Q: What does rev-vdW-DF2 give for H2(ads) on (Al,Rh)-terminated RhAl(110) with N(CH3)2(ads) already present at 3.0 nm⁻² (periodic surface cell of 1.01 square nanometres) (remark: it may split as it lands)?
A: The shortest H–Rh bond length between adsorbate and surface is 1.70 Å and the intra-adsorbate H–H bond length is 0.94 Å.